r²SCAN+SOC predicts that YGaAl2N4 (Pmm2) has a conduction-band effective mass of 0.57 m_0.
r2SCAN gives CuHg2InSe4 (I-42m) a calculated band gap Eg of 0.0 eV.
r2SCAN predicts that MnCo2Sn4 (R-3m) (remark: without LO-TO splitting) has a highest optical phonon frequency at Γ of 218 cm^-1.
rev-vdW-DF2 gives Sb2Se2Te (R-3m) (ε = -3% along [0001], all other strain components zero) (remark: doubtful: the gap is so narrow that the bands may be crossed or inverted) a calculated band gap Eg of 0.1 eV.
PET-OMAD-S (machine-learned potential) gives CaPdTe (I41md) a minimum optical phonon frequency ω_min at the Γ point (imaginary modes negative) of 36.83 cm^-1.
PBEsol gives TiV3CN3 (Pm-3m) a minimum optical phonon frequency ω_min at the Γ point (imaginary modes negative) of 189.1 cm^-1.
r2SCAN predicts that TiFeNiAl (F-43m) (+3% equibiaxial strain in (001)) has a net spin moment of 0.2 Bohr magnetons per atom.
MACE-MPA-0 (machine-learned potential) predicts that Pd5SbGe (P4/mmm) has a formation energy of -0.5 eV atom⁻¹.
MACE-MPA-0 (machine-learned potential) predicts that Li4Sr3SnSiN6 (Cm) has an average volume per atom of 14 A^3/atom.
HISS predicts that Ti3WAu2 (P4/mmm) (remark: doubtful) has a net spin moment of 0.2 Bohr magnetons per atom.
SOGGA11 predicts that Mg2SeTe (R-3m) (uniaxial strain ∥ [1-100]: -0.5%) has a minimum optical phonon frequency ω_min at the Γ point (imaginary modes negative) of 88.07 cm^-1.
SCAN+rVV10 predicts that α-SnS (Pnma) (+3% biaxial strain in the (001) plane) has a calculated band gap Eg of 1.1 eV. As measured, unstrained SnS (Pnma) has a band gap of 1.07 eV.